Computed values

- pristine (-111) facet of m-ZrO₂, Br atom (bonded to H, and to Zr of the surface) of intact adsorbed HBr, surface coverage 0.75 nm⁻²: r2SCAN ΔSCF on r2SCAN+rVV10 geometries (remark: not checked against measurements; at best metastable, as a reacted form is lower) ΔBE(Br 3d5/2) vs. Br bonded to H in HBr(g) -0.60 eV, initial-state term of ΔEB(Br 3d5/2) relative to Br attached to H in HBr gas 0.96 eV, Br 3d5/2 BE shift due to final-state effects, referenced to Br bound to H in HBr vapor -1.56 eV